r2SCAN on HSE06 geometries predicts that B on Si's site in β-Si3N4 (P63/m) (charge 0, spin 1/2, about Cs symmetry, nucleus: Si with 4 N at 1.72 to 1.81 Å, 1.81 Å from the atom with the most spin, mean of 2 alike) (remark: the isotropic part lacks core polarization) has an isotropic hyperfine constant a(²⁹Si) of 25.8 MHz and an A_dip(²⁹Si) (A∥ = A_iso + 2A_dip) of 0.32 MHz.
HSE06 on r2SCAN geometries predicts that an O atom (bonded to 1 In and 2 Ga at 1.81 to 2.26 Å) in a-InGaZnO₄ (low density, 4.75 g/cc) (defect-free, melt-quenched sample 1) (remark: such values missed their lab check; a learned potential made the glass) has a ¹⁷O C_Q of 5.50 MHz.